DFT results

compound	symmetry	system	theory	remark	result
orthorhombic Sc14HfTi	Amm2	neutral scandium-site vacancy (site 7 of 7), 32-atom cell, chemical potentials of the pure elements	MACE-MPA-0 (machine-learned potential)	-	energy of formation 2.03 eV
tetragonal Mg2Sc2Ir4B	I4/mmm	-	DFT-r2SCAN	-	electronic DOS in a window of about ±0.4 eV centered on the Fermi energy 0.260 states/eV per atom
tetragonal Y2RuIr3Si4	P-4m2	germanium-on-silicon substitution (site 2 of 3), 1 out of 16	rMS-RPBEl	doubtful: it includes the strain energy of another functional's geometry	ΔE_sub 0.51 eV
trigonal Y3As2Bi	P-3m1	(10-10) surface plane, thickness t = 10.7 Å	DFT-PBEsol	-	electronic DOS in a window of about ±0.2 eV centered on the Fermi energy 0.335 states/eV per atom
tetragonal U2SbN2	I4/mmm	(100) surface plane, thickness t = 5.7 Å	PBEsol+D3(BJ)-ATM	-	WF 3.01 eV
CsCu5Se3	Pmma	(100) surface, 9.9 Å film	SevenNet-l3i5 (machine-learned potential)	-	surface energy σ 0.27 J m-2
monoclinic AlB2N3	Pm	neutral aluminum-site vacancy (site 1 of 2), 48-atom supercell	DFT-r2SCAN	-	mean outward relaxation of the nearest neighbours around the defect 0.016 Å; maximum host-atom displacement Δr_max 0.163 Å
CdCl2	R-3m	sheet, 5 layers	r²SCAN+D3(BJ)	-	conduction band minimum below the vacuum level 4.05 eV